Calculated properties

Task: estimate the r2SCAN+rVV10 result for CsKBaCdBi2 (Pmc2_1).
Answer: average Bader volume of Cs 43.5 Å3, average Bader volume of K 26.8 Å3, average Bader volume of Ba 30.4 Å3, average Bader volume of Cd 30.0 Å3 and average Bader volume of Bi 56.2 Å3

Task: estimate the DFT (r2SCAN) result for La2CoInGa (P4/mmm).
Answer: width of the hyperbolic frequency range 0.00 eV and avg. Im ε_inter for λ from 800 to 2500 nm 45

Q: What does r2SCAN+rVV10 give for Ta4BTe8 (Pbam)?
A: The Te 5p orbital occupancy per atom is 4.1 and the mean energy of the filled tellurium 5p states measured from the Fermi level is -3.14 eV.

Task: estimate the DFT (r2SCAN) result for Cr3PdN (P-4m2).
Answer: average Bader volume of Cr 10.7 Å3, average Bader volume of Pd 20.8 Å3 and average Bader volume of N 9.7 Å3

Task: estimate the DFT (r2SCAN) result for LaPdAgIn (R3m).
Answer: V/N 23.5 Å³ per atom

Q: What does DFT (r2SCAN) give for Ba3La4O9 (R3)?
A: The 15 component of the elastic stiffness tensor in Voigt notation is 1.3 GPa.

Task: estimate the DFT (r2SCAN) result for K2MgV2O7 (P4_2/mnm).
Answer: pressure derivative of the band gap 6.2 meV/GPa, theoretical hydrostatic deformation potential of the gap (dE_g/dlnV) -0.24 eV, theoretical a_V (lowest direct gap) -0.16 eV and bulk modulus 39.0 GPa

Q: What does DFT (r2SCAN) give for YScPdAu (F-43m)?
A: The interband imaginary permittivity ε″ at 0.5 eV is 26, the interband imaginary permittivity ε″ at 0.75 eV is 15, the interband imaginary permittivity ε″ at 1 eV is 9.3, the interband imaginary permittivity ε″ at 1.25 eV is 6.0, the interband imaginary permittivity ε″ at 1.5 eV is 6.9 and the interband imaginary permittivity ε″ at 2 eV is 7.2.

Q: What does r2SCAN+rVV10 give for GaTe (R3m)?
A: The mean net atomic charge of Ga from Bader analysis is 0.49 e and the mean net atomic charge of Te from Bader analysis is -0.49 e.

Task: estimate the DFT (r2SCAN) result for La2PtZn4Ga3 (P-4m2).
Answer: N(E_F) with SOC 0.52 per eV per atom

Q: What does DFT (r2SCAN) give for ZrRuGa (P-62m)?
A: The unscreened Drude ħω_p is 3.47 eV, the minimum Drude plasma frequency over polarization directions is 3.24 eV, the lowest bulk plasmon energy is 16.79 eV, the solar absorptance at zero transmittance is 46 %, the T_vis of a 10 nm film is 21 % and the width of the hyperbolic frequency range is 0.00 eV.

Task: estimate the DFT (r2SCAN) result for TaNi7As2 (I4/mmm).
Answer: average Bader volume of Ta 12.6 Å3, average Bader volume of Ni 12.0 Å3 and average Bader volume of As 15.8 Å3